Computed values

We ran DFT (r2SCAN) on an O atom (bonded to 2 In and 2 Ga; 2.74 Å from the defect) at interstitial H (charge +1; as a hydroxyl; nearest metals In at 2.6 Å, In at 2.6 Å, Zn at 2.8 Å, Ga at 3.0 Å and Ga at 3.0 Å) in amorphous InGaZnO4 with a low mass density of 5.53 g cm⁻³ (remark: not checked against measurements; a learned potential made the glass; without the cell's charged background, about 0.2 eV higher per unit of positive charge; with the core hole its sign may differ) and found that its O 1s binding energy shift in the initial-state approximation, relative to the O mean in the pristine film is 0.03 eV and its O 1s binding energy shift in the initial-state approximation, relative to the same atom without the defect is 0.06 eV.